Simulation summary

| formula | space group | system | theory | result | experiment |
|---|---|---|---|---|---|
| LaAg4Al2 | I4/mmm | - | MACE-MPA-0 (machine-learned potential) | shear modulus (VRH average) 24.33 GPa; Young's modulus (Voigt–Reuss–Hill average) 66.22 GPa; second-order elastic constant C11 106.0 GPa; second-order elastic constant C12 79.72 GPa; second-order elastic constant C13 44.21 GPa; second-order elastic constant C33 165.6 GPa | - |
| C12H12Br2Cl2CuN2 | P-1 | - | MVS | highest spin moment of any atom 0.501 μB | - |
| PbHg3S2Se2 | Fmm2 | - | HSE06 | effective mass of electrons 0.49 m₀ | - |
| CuO | P42/mmc | +2.25% biaxial strain in the (110) plane | r2SCAN | a-axis length 2.872 angstrom; unit cell dimension c 5.251 angstrom; density 6.111 g/cm^3; avg. NN distance rNN 1.946 angstrom; shortest center-to-vertex distance in the Cu coordination polyhedron 1.946 angstrom; distance from copper to the furthest atom in its first coordination sphere 1.946 angstrom | unstrained CuO (tenorite, C2/c): density 6.509 g/cm³ (X-ray) |